Simulation summary

At the LDA level, a thin film exposing the (11$\bar{2}$0) face of HgGeS (approx. thickness 9 Å, Sn instead of the outermost Ge) shows an ionization potential of 4.79 eV.
At the vdW-DF2 level, neutral antisite Se on the Te sublattice in a sheet of Mo$_{2}$Se$_{3}$Te (36 atoms per supercell) (remark: doubtful) shows an ionization potential of 5.77 eV.
According to mBEEF, a 2D sheet of InNbO$_{3}$ (R$\bar{3}$, rhombohedral) (2 monolayers) has an ionization potential of 4.58 eV.
According to HSE06, a thin film exposing the (001) face of RbNaCdO$_{2}$ (slab thickness of about 7 Å, surface indexed in the ordered cell) has an ionization potential of 4.45 eV.
According to HISS+SOC, the (001) facet of RbTlAu$_{2}$I$_{4}$ (I222, orthorhombic) (13.0 Å thick film) (remark: doubtful: the result may owe much to the strain of another method's geometry) has an ionization potential of 6.68 eV.
According to HSEsol, a 2D sheet of Si$_{2}$Se (Cmcm, orthorhombic) (layer count 1) has an ionization potential of 5.20 eV.
According to MGGAC, a sheet of VPO5 has an ionization potential of 8.36 eV.
At the HISS level, the (11$\bar{2}$0) facet of MgHg$_{3}$SeTe$_{3}$ (R3m, rhombohedral) (9.1 Å thick film) shows an ionization potential of 5.92 eV.
According to r²SCAN, the (100) facet of Gd$_{2}$Te$_{3}$ (Pnma, orthorhombic) (11.9 Å thick film) has an ionization potential of 6.13 eV.
According to PBEsol, the (11$\bar{2}$0) facet of LiCaGaF$_{6}$ (P312, trigonal) (10.2 Å thick film) has an ionization potential of 8.54 eV.
According to HISS+SOC, the (010) facet of Mg$_{2}$TaN$_{3}$ (C2/m, monoclinic) (4.6 Å thick film) has an ionization potential of 4.99 eV.
At the TASK level, the (010) surface of BaO3 (Aea2) (3.6 Å film) shows an ionization potential of 3.96 eV.
According to r²SCAN+D3(BJ), a 2D sheet of Sr$_{2}$SnI$_{6}$ (C2/m, monoclinic) (layer count 1) has an ionization potential of 6.32 eV.
According to r²SCAN+rVV10, the (110) facet of rock-salt PbPo (13.9 Å thick film) has an ionization potential of 4.71 eV.
According to r²SCAN+SOC, the (11-20) surface of FrLuS2 (R-3m) (9.9 Å film) has an ionization potential of 4.04 eV.
According to r²SCAN, a 2D sheet of Mo$_{2}$STe$_{3}$ (C2/m, monoclinic) (2 monolayers) has an ionization potential of 4.47 eV.
At the r²SCAN+rVV10 level, a 2D sheet of GaAl$_{2}$Te$_{3}$ (C2/m, monoclinic) (layer count 1) shows an ionization potential of 5.19 eV.
At the HISS+SOC level, a thin film exposing the (100) face of AgZn$_{2}$GaS$_{4}$ (~11 Å slab cut parallel to {110} of the tetragonal parent structure, with Se occupying the outermost S sites) shows an ionization potential of 6.74 eV.
At the HSE06 level, the (001) facet of Ca$_{3}$CrN$_{3}$ (Cmcm, orthorhombic) (10.0 Å thick film) shows an ionization potential of 3.46 eV.
According to PBEsol+U, the (010) facet of double perovskite Sc$_{2}$MnNiO$_{6}$ (8.0 Å thick film) (remark: not the ground state) has an ionization potential of 5.98 eV.
At the HSE12s level, the (110) facet of Rb$_{2}$AgRhCl$_{6}$ (Fm$\bar{3}$m, cubic) (7.0 Å thick film) shows an ionization potential of 7.43 eV.
At the HSE06 level, the (101) surface of RaCd2P2 (I4/mmm) (12.2 Å film) shows an ionization potential of 4.76 eV.
At the HSE06 level, the (11-20) surface of RbLiRuF6 (P312) (7.9 Å film) shows an ionization potential of 7.12 eV.
According to r²SCAN+SOC, the (100) surface of CsBi2F7 (Cmmm) (7.3 Å film) has an ionization potential of 6.68 eV.
According to r²SCAN+SOC, the (10$\bar{1}$0) facet of Zn$_{3}$S$_{2}$Se (P31m, trigonal) (17.3 Å thick film) has an ionization potential of 6.13 eV.
At the r²SCAN+rVV10 level, the (11$\bar{2}$0) facet of In$_{3}$Ga$_{2}$As$_{4}$Sb (R3m, rhombohedral) (4.2 Å thick film) shows an ionization potential of 5.34 eV.
According to PBEsol, the (001) facet of LiTlHgTe$_{2}$ (C2/m, monoclinic) (9.1 Å thick film) has an ionization potential of 4.83 eV.
At the N12-SX level, the (010) facet of SnSi$_{3}$ (Imm2, orthorhombic) (slab thickness 6.6 Å, H-passivated) shows an ionization potential of 4.74 eV.
At the LAK level, the (100) facet of PbFCl-type BaFI (13.8 Å thick film) shows an ionization potential of 5.42 eV.
According to r²SCAN+rVV10, a 2D sheet of Ge$_{6}$SnSe$_{8}$ (R$\bar{3}$, rhombohedral) (2 monolayers) has an ionization potential of 5.57 eV.
According to HSE06, an As dopant on a Se site (site 1 of 2) in a sheet of ZrSe$_{2}$I$_{2}$ (1-in-12 replacement) has an ionization potential of 5.82 eV.
According to PBEsol+D3, the (101) facet of BaBe$_{2}$N$_{2}$ (I4/mcm, tetragonal) (9.3 Å thick film) has an ionization potential of 3.18 eV.